According to PBE0-D3(BJ)//ωB97X-D3(BJ), gaseous Fe(NO) (name: nitrosyliron) (remark: the doublet is spin-contaminated, so the true gap may differ much; a ground state's spin is unsure) has an E_el(doublet) − E_el(quartet) of 0.17 eV. According to r²SCAN-D4//ωB97X-D3(BJ), the gas-phase dissociative electron attachment e⁻ + PhCHO → Ph + HCO⁻ (parent molecule: benzaldehyde) (remark: not checked against measurements) has a 0 K thermochemical threshold energy of 3.77 eV. At the HSE06-D3(BJ)//r²SCAN+rVV10 level, the reaction O-H* + TaCl5 → O-TaCl4* + HCl (first ligand exchange) on monoclinic HfO₂(001) ALD starting surface with 7.6 bridging hydroxyls (OH) per nm² (1.06 nm² cell) (remark: r2SCAN+rVV10 missed its lab check on barriers; a lower path may exist) shows an activation barrier relative to the adsorbed state of 0.76 eV, a transition state energy with respect to the isolated reactants of -1.83 eV and an energetic span of the reaction path, desorption included (largest rise from any state to a later one) of 0.76 eV. According to optB88-vdW//r²SCAN+rVV10, the reaction Mo(CO)6 → Mo(CO)5* + CO at a full inhibitor layer of butylphosphonic acid (bound by BuPO3H2 + OH* → PC4H10O3* + H2O; 5.4 per nm²) on a-Al₂O₃ with a surface OH coverage of 7.2 per nm² (1.11 nm² cell) (remark: not checked against measurements; a structure isn't fully relaxed; from a constrained structure, not a true saddle; one patch of a glass that a learned potential made; the reference layer relaxed to a lower form; the slab has a lower form) has a TS energy relative to separated reactants of 11.85 eV and an activation energy from the adsorbed state of 12.49 eV. At the PBEsol ΔSCF on r²SCAN+rVV10 geometries level, a Si atom (in C6H15O3Si; bonded to 3 O, and to O of the surface) of reacted Si(OEt)4 (split into C6H15O3Si (on O) and C2H5O (on Si)) on dehydrated amorphous SiO₂ with strained, exposed Si sites and 1.4 free OH/nm² (coverage 0.69 per nm²) (remark: its lab check passed, but had no case like this; one small patch, and a learned potential made the glass; the surface is metastable, as it has a lower form; other products may be lower) shows a Si 2p3/2 core-level binding energy (CLBE, from the surface's pre-adsorption vacuum level, aligned to one measured peak) of 108.04 eV and a Si 2p3/2 binding energy shift relative to the substrate peak of -0.53 eV. At the HSE06 on r²SCAN geometries level, a Zn atom (bonded to 4 O; to 6 O without the defect; 3.92 Å from the defect) at an O vacancy (charge 0; the missing O was bonded to 1 Ga and 3 Zn; nearest metals Zn at 1.5 Å, Zn at 1.6 Å, Zn at 1.9 Å, Ga at 2.6 Å and Zn at 3.1 Å) in amorphous 1:3:6 indium-gallium-zinc oxide (remark: such values missed their lab check; a learned potential made the glass; includes a lasting rearrangement of the glass) shows a C_Q (e²qQ/h) of ⁶⁷Zn of 23.3 MHz. At the HISS level, substitutional Ni on the Si site in 4H-CSi (on the hexagonal site of Si, net spin 2 μB at charge 0 and 3 μB at charge -1) (remark: this method missed its lab check) shows an acceptor ionization energy (0/-) of 0.98 eV and a trap depth E_c − E_t (0/-) of 2.71 eV. According to rev-vdW-DF2, the band of the N-H stretch of hydrogen-bonded NH2 bonded to two Si (the lower in wavenumber of 2 such; one mode per cell) at the reacting site after the step N-H* + MoF6 → N-MoF5* + HF on (0001)-oriented β-Si₃N₄ with 6.0 NH₂ and 6.0 NH surface species per nm² (1.5 nm² cell) (remark: such values missed their lab check in r2SCAN+rVV10; the product may have lower forms) has a harmonic normal-mode frequency of 2795 1/cm. According to DFT (PBEsol), the polar Pca2₁ phase of Hf₀.₅Zr₀.₅O₂ with 6.25 cat.% C (stress-free, one quasi-random Hf15Zr15C2O64 cell, uniform polarization reversal through the tetragonal structure) (remark: not checked against measurements; the tetragonal structure is distorted) has a transition-state energy for polarization switching, relative to the initial polar state of 92.6 meV per formula unit, an energy of the switched state referenced to the as-built state, dopants staying on the same sites of -2.3 meV per formula unit and a ½ΔP on switching, c-axis component of 50.7 μC/cm2. At the rev-vdW-DF2 level, the dissociation of adsorbed CO₂ into adsorbed CO and O on O-precovered Ru(0001) (5.9 O atoms per nm²) (1.02 nm² cell) (remark: not checked against measurements) shows a surface reaction energy ΔE, each adsorbate in its own cell of -0.77 eV. According to DFT (r2SCAN), a free-standing 0.54 nm thick (010) film of PtSi [Pnma] (3 atomic layers, 300 K, current along [100]) (remark: not checked against measurements) has a Sharvin conductance per unit width with E_F shifted by -0.2 eV of 4.79 G₀/nm, a Sharvin conductance per unit width with E_F shifted by -0.1 eV of 4.13 G₀/nm, a Sharvin conductance per unit width with E_F shifted by +0.1 eV of 3.57 G₀/nm and a Sharvin conductance per unit width with E_F shifted by +0.2 eV of 3.68 G₀/nm. At the HSE06 ΔSCF on r²SCAN geometries level, an O atom (neighbours Ga at 1.82 Å (which has 4 O), Ga at 1.89 Å (4 O), In at 2.24 Å (6 O); 1.53 Å from the defect) at an O vacancy (charge +2; the missing O was bonded to 2 Ga and 1 Zn; nearest metals Ga at 1.9 Å, Ga at 2.0 Å, Zn at 2.7 Å, Zn at 2.8 Å and Zn at 3.2 Å) in amorphous InGaZnO4 (cooled at 3 K/ps) (remark: not checked against measurements; a learned potential made the glass; without the cell's charged background, about 0.2 eV higher per unit of positive charge) shows a core-electron binding energy shift ΔCEBE of O 1s from the O mean in the defect-free film of 0.64 eV.